trigonal In2Ga2S3Se in P3m1, #156, P = 1.5 GPa | TASK | theoretical smallest direct gap: 2.140 eV
LaMo2Si2C in P4/mmm | r²SCAN | volume: 16 Å³ per atom